At the HSE06 level, La3Re2O9 (P-1) shows a calculated bandgap of 1.21 eV.

At the r2SCAN level, Ba2Ag2Zn (C2/m) shows an elastic stiffness constant C44 of 11.5 GPa, an elastic stiffness constant C55 of 10.2 GPa, an elastic stiffness constant C66 of 11.4 GPa, an elastic stiffness constant C15 of -1.9 GPa, an elastic stiffness constant C25 of -3.4 GPa and an elastic stiffness constant C35 of -4.5 GPa.

According to r2SCAN, AgCuOTe (P4/nmm) has a silver electric field gradient (V_zz) of -2.90 ×10²¹ V/m², an asymmetry parameter η of the Ag EFG tensor of 0.11, a copper electric field gradient (V_zz) of -7.78 ×10²¹ V/m², an asymmetry parameter η of the Cu EFG tensor of 0.07, a magnitude of C_Q(Cu) of 41.4 MHz and a maximum copper nuclear quadrupole resonance (NQR) frequency of 20.7 MHz.

According to r2SCAN, Eu2(CN2)Cl2 (C2/m) has an electron effective mass at 35° from the normal to the ab plane of 1.2 m₀, an electron effective mass along [010] of 1.6 m₀ and an electron effective mass m_e* at 35° from a of 1.7 m₀.

At the r2SCAN level, Ba6Pd2PtAg (R3) shows an atomic volume of 41.5 Å³/atom.

According to r2SCAN shifted to the HSE06 gap, Na2Ba2UO2S4 (P-1) has a refractive index at 589 nm for light polarized at 21° to a of 2.10, a refractive index (589 nm, 42° from c) of 2.31 and a n (λ = 589 nm, E at 53° to b) of 2.41.

At the r2SCAN+U shifted to the HSE06 gap level, Na2NiPuO6 (P21/c) shows a calculated E_onset − E_g of 0.09 eV, a direct absorption edge (α = 10 μm⁻¹) of 1.80 eV, an α_dir(589 nm) of 23 per μm and a theoretical maximum power conversion efficiency of a 0.5 μm thick solar cell from direct absorption of 30.6 %.

According to r2SCAN, Zr8NiCu3 (P4/mmm) has a spectral position of the reflectivity minimum of 600 nm and a dip reflectivity R_dip of 56 %.